- lithium oxalate [P2_1/c]: r2SCAN meta-GGA ρ_calc 2.20 g/cm³, formation energy with respect to competing phases 59 meV atom⁻¹, energy of cohesion 5.43 eV per atom
- Pd2AuBi [P4/mmm]: r²SCAN+rVV10 ρ_calc 14.18 g/cm³, formation energy with respect to competing phases 101 meV atom⁻¹, energy of cohesion 3.90 eV per atom, DOS at the Fermi level 0.69 per eV per atom
- beryllium oxide [F-43m]: r2SCAN meta-GGA ρ_calc 3.04 g/cm³, formation energy with respect to competing phases 7 meV atom⁻¹, energy of cohesion 6.29 eV per atom [observed: BeO (P63mc): density = 2.9 g/cm³ (293 K), cohesive energy = 6.07 eV per atom]
- N6 Sc1 Ti5 [C2/m]: r2SCAN meta-GGA ρ_calc 5.23 g/cm³, formation energy with respect to competing phases 9 meV atom⁻¹, energy of cohesion 6.66 eV per atom, DOS at the Fermi level 0.36 per eV per atom